{"compound": "Cs3Bi2", "space_group": "C2/c", "method": "LAK", "average DOS within approximately ±0.4 eV of the Fermi level [states/eV per atom]": 0.883}
{"compound": "Ti3Co2Au3", "space_group": "P-62m", "system": "Cd-for-Au substitution, 1 of 9 replaced", "method": "optB88-vdW", "average DOS within approximately ±0.4 eV of the Fermi level [states/eV per atom]": 0.738}
{"compound": "MnAl12", "space_group": "Im-3", "system": "Zn substituting for Mn, 1 in 4", "method": "HSE06", "average DOS within approximately ±0.4 eV of the Fermi level [states/eV per atom]": 0.287}
{"compound": "HfTiSe2Te2", "space_group": "P3m1", "system": "As substituting for Te (site 1 of 4), 1 in 12", "method": "optB88-vdW", "average DOS within approximately ±0.4 eV of the Fermi level [states/eV per atom]": 0.395}
{"compound": "ZrPtAl", "space_group": "P-62c", "system": "Au-for-Pt substitution (next to 6 Al and 3 Zr), 1 of 12 replaced", "method": "mBEEF", "average DOS within approximately ±0.4 eV of the Fermi level [states/eV per atom]": 0.426}
{"compound": "NbW3S3Se5", "space_group": "Pm", "system": "neutral S monovacancy (site 3 of 3), supercell of 24 atoms", "method": "MS-PBEl", "average DOS within approximately ±0.4 eV of the Fermi level [states/eV per atom]": 0.303}
{"compound": "Pt2S2SeTe", "space_group": "P2/m", "system": "neutral Pt antisite on the Te site, supercell of 24 atoms", "method": "mBEEF", "average DOS within approximately ±0.4 eV of the Fermi level [states/eV per atom]": 0.099}
{"compound": "Ba2Pt3Ga", "space_group": "Pmm2", "system": "Ge-for-Ga substitution, 1 of 4 replaced", "method": "BEEF-vdW", "average DOS within approximately ±0.4 eV of the Fermi level [states/eV per atom]": 0.501}
{"compound": "Mg10LaPd2", "space_group": "Fmmm", "system": "Ba-for-La substitution, 1 of 4 replaced", "method": "BEEF-vdW", "average DOS within approximately ±0.4 eV of the Fermi level [states/eV per atom]": 0.527}
{"compound": "Hf3ZrSe3Te5", "space_group": "P3m1", "system": "Bi-for-Te substitution (site 1 of 5), 1 of 20 replaced", "method": "r2SCAN", "average DOS within approximately ±0.4 eV of the Fermi level [states/eV per atom]": 0.181}
{"compound": "Sr2MgIr4Sb3", "space_group": "P-4m2", "system": "Pb-for-Sb substitution (5-fold site), 1 of 12 replaced", "method": "PBEsol", "average DOS within approximately ±0.4 eV of the Fermi level [states/eV per atom]": 0.497}
{"compound": "Ca2Cu4ZnGe3", "space_group": "P-4m2", "method": "LDA", "average DOS within approximately ±0.4 eV of the Fermi level [states/eV per atom]": 0.402}
{"compound": "Ba2LaZrO6", "space_group": "C2/m", "system": "neutral O monovacancy (4-fold site), supercell of 30 atoms", "method": "PBEsol", "average DOS within approximately ±0.4 eV of the Fermi level [states/eV per atom]": 0.704}
{"compound": "WC-type NbN", "space_group": "P-6m2", "system": "Pt substituting for Nb, 1 in 18", "method": "AM05", "average DOS within approximately ±0.4 eV of the Fermi level [states/eV per atom]": 0.160}
{"compound": "Mg4AlSn", "space_group": "P4/mmm", "system": "Zn-for-Al substitution, 1 of 4 replaced", "method": "PBEsol", "average DOS within approximately ±0.4 eV of the Fermi level [states/eV per atom]": 0.346}
{"compound": "Y2Rh3Ge", "space_group": "R-3m", "method": "HSE12s", "average DOS within approximately ±0.4 eV of the Fermi level [states/eV per atom]": 0.407}
{"compound": "ZrTi2N4", "space_group": "Cmcm", "method": "HISS", "average DOS within approximately ±0.4 eV of the Fermi level [states/eV per atom]": 0.015}
{"compound": "TaV3Te8", "space_group": "P-6m2", "method": "r2SCAN+D3(BJ)", "average DOS within approximately ±0.4 eV of the Fermi level [states/eV per atom]": 0.426, "spin polarization ratio near the Fermi energy [%]": 40.28, "maximum local spin moment [μ_B]": 1.413}
{"compound": "Pt3B2", "space_group": "R-3c", "system": "N-for-B substitution, 1 of 16 replaced", "method": "HSEsol", "average DOS within approximately ±0.4 eV of the Fermi level [states/eV per atom]": 0.166}
{"compound": "Mg2Sc6N", "space_group": "Fm-3m", "method": "r2SCAN", "average DOS within approximately ±0.4 eV of the Fermi level [states/eV per atom]": 0.936}
{"compound": "Sr2TiAlO6", "space_group": "Fm-3m", "system": "neutral Ti monovacancy, supercell of 40 atoms", "method": "r2SCAN", "average DOS within approximately ±0.4 eV of the Fermi level [states/eV per atom]": 0.742}
{"compound": "Nb5Ir7", "space_group": "Pmm2", "system": "Ta-for-Nb substitution (site 2 of 3), dopant: Ta, 20%", "method": "PBEsol", "average DOS within approximately ±0.4 eV of the Fermi level [states/eV per atom]": 0.781}
{"compound": "Ag5ZnIn", "space_group": "P4/mmm", "system": "neutral Ag monovacancy (11-fold site), supercell of 28 atoms", "method": "r2SCAN+SOC", "average DOS within approximately ±0.4 eV of the Fermi level [states/eV per atom]": 0.330}
{"compound": "Ba3Hf2VO9", "space_group": "P-3m1", "system": "neutral Hf vacancy, 30-atom cell", "method": "r2SCAN", "remark": "doubtful", "average DOS within approximately ±0.4 eV of the Fermi level [states/eV per atom]": 0.270, "total spin magnetic moment of the cell [μ_B]": 1.93, "maximum local spin moment [μ_B]": 0.578}